DFT results

Crystal & Symmetry & Case & Method & Mean atomic volume [Å³/atom] \\
\hline
hexagonal C$_2$SiSn & #186 & -0.8% (0001) biaxial strain & GGA-PBEsol & 12.9 \\